hexagonal SnCuLu<sub>3</sub>Se<sub>7</sub> (space group P6<sub>3</sub>) / MACE-MPA-0 (machine-learned potential) (remark: doubtful) / elastic stiffness coefficient c<sub>44</sub>: 17.93 GPa / Poisson's ratio (Hill): 0.366 / longitudinal wave velocity of the polycrystalline aggregate: 3.151 km/s / S-wave velocity of the polycrystalline material: 1.449 km/s / θ<sub>D</sub>^el: 169.1 K
monoclinic AuNCO (space group Pm) / GW (G0W0 from HSE06) / strong-absorption edge at α = 10 × 10⁴ cm⁻¹: 2.245 eV / power reflection coefficient at 589 nm: 24.83 % / index of refraction at 589 nm: 2.924 / extinction coefficient at 589 nm: 0.402 / index of refraction at 193 nm: 2.253 / extinction coefficient at 193 nm: 1.611